First-principles data

Al3Ru2 (space group I4/mmm), Ti-on-Ru substitution, 1 in 10 / DFT-r2SCAN / lattice parameter a: 3.082 angstrom / lattice parameter c: 14.49 angstrom / average distance from the dopant site to its 14 nearest neighbors: 2.828 angstrom / volumetric strain based on volume per atom: 1.872 %
CaMgBi2 (space group P4/nmm) / DFT-r2SCAN / lattice parameter a: 4.553 angstrom / lattice parameter c: 11.57 angstrom / volumetric mass density: 6.677 g/cc / average nearest-neighbor distance ⟨d_NN⟩: 3.140 angstrom / average bond length from Ca to its 12 closest atoms: 3.622 angstrom
Hf2Si (space group I4/mcm), As-on-Si substitution, 1 in 8 / DFT-r2SCAN / lattice parameter a: 6.549 angstrom / lattice parameter c: 5.193 angstrom / average distance from the dopant site to its 10 nearest neighbors: 2.778 angstrom / volumetric strain based on volume per atom: 0.189 %
NbZr4HfN6 (space group P3m1), H-on-N substitution (site 6 of 6), 1 in 18 / DFT-r2SCAN / lattice parameter a: 3.216 angstrom / lattice parameter c: 15.70 angstrom / average distance from the dopant site to its 6 nearest neighbors: 2.190 angstrom / volumetric strain based on volume per atom: -0.218 %